{"formula": "hydroxylated α-cristobalite SiO2(101) with 4.9 single silanols per nm²", "case": "reaction O-HfBr3* + H2O → O-HfBr2(OH)* + HBr (co-reactant's ligand exchange; following O-H* + HfBr4 → O-HfBr3* + HBr; the grafted Hf is bonded to one O and one OH of the surface), 1.63 nm² cell", "xc": "ωB97M-V//r2SCAN+rVV10", "remark": "r2SCAN+rVV10 missed its lab check on barriers", "activation barrier relative to the adsorbed state [eV]": 1.07, "transition state energy with respect to the isolated reactants [eV]": 0.06, "reverse activation barrier measured from the adsorbed final state [eV]": 0.06, "overall barrier height, largest energy difference between any state and a later, higher one, counting desorption [eV]": 1.26}
{"formula": "clean MgO(100) surface with an adsorbed Ag_3 cluster", "case": "unreacted with the surface", "xc": "r2SCAN+rVV10", "remark": "this method missed its lab check; the flat form isn't level", "energy of the heaped or upright form less the flat-lying form [eV]": -0.18}
{"formula": "bare, unpassivated amorphous InGaZnO4", "case": "Si atom (in C6H16NSi; bonded to 2 H and N, and to O of the surface) of reacted SiH3(NiPr2) (split into C6H16NSi (on Ga and O) and H (on Zn)), coverage 0.86 per nm²", "xc": "r2SCAN on r2SCAN+rVV10 geometries", "remark": "one small patch, and a learned potential made the glass; other products may be lower", "ground-state QTAIM charge of Si [e]": 2.87, "Bader charge on core-ionised Si, counting the hole's positive charge [e]": 2.46, "adsorbate's uptake of Bader electrons in response to core ionisation (overstates the charge transfer)": 0.32}
{"formula": "gas-phase reaction Hf(NEtMe)4 → Hf(NHMe)(NEtMe)3 + C2H4", "xc": "r2SCAN-D4//PBE0-D3(BJ)", "remark": "not checked against measurements", "298 K reaction enthalpy [kJ/mol]": 80.5}
{"formula": "intermetallic Li2CdSn", "sg": "No. 225", "case": "r2SCAN structure", "xc": "DFT (r2SCAN)", "remark": "the lattice has imaginary phonons at 295 K in one or more functionals", "Sharvin conductance per unit area through the (001) plane [×10¹⁵ S/m²]": 0.554, "Sharvin conductance per unit area through the (110) plane [×10¹⁵ S/m²]": 0.616, "Sharvin conductance per unit area through the (111) plane [×10¹⁵ S/m²]": 0.630}
{"formula": "the asymmetric 35.4° grain boundary (1 -4 1)/(-11 -4 5) (Σ27) in CsCl-type NiAl", "xc": "r2SCAN + Landauer transport", "remark": "this method missed its lab check on pure metals' clean boundaries", "specific resistance (resistance × area) [fΩ m²]": 0.696, "1 − T̄ for electrons incident from the (1 -4 1) grain (T̄ = mean transmission probability) [%]": 40.7, "1 − T̄ for electrons incident from the (-11 -4 5) grain (T̄ = mean transmission probability) [%]": 42.2, "Landauer–Büttiker conductance per unit area [×10¹⁵ S/m²]": 0.5951}
{"formula": "Σ9 (114)[1-10] symmetric tilt bicrystal of bcc W with interstitial C at the grain boundary", "case": "one C atom per 0.21 nm² of boundary, pulled along its normal at 0 K with the lateral lattice held, 34-site bicrystal 4.5 Å across at its narrowest with boundaries 13 Å apart, strain counted from the clean bicrystal's length, tension positive", "xc": "RPBE", "normal stress σ at a strain of 15.75% [GPa]": 37.9}
{"formula": "hydroxylated m-ZrO2(-111), bridging OH coverage 4.5 nm⁻²", "case": "reaction [C4H9S]* + HfCl4 → Cl* + [C4H9S]HfCl3 at a full inhibitor layer of butanethiol (bound by BuSH + OH* → C4H9S* + H2O; 3.0 per nm²), 1.33 nm² cell, gas at 10 Pa", "xc": "transition-state theory on r2SCAN+rVV10", "remark": "not checked against measurements; no saddle was found; the adsorbed product is only the whole precursor, with a bridging ligand; the products lie above the transition state; with estimated vibrations", "log10 of the net turnover frequency in s⁻¹ at 150 °C, neglecting competing reactions": -18.6, "log10 of the net turnover frequency in s⁻¹ at 250 °C, neglecting competing reactions": -11.3, "log10 of the net turnover frequency in s⁻¹ at 350 °C, neglecting competing reactions": -6.3}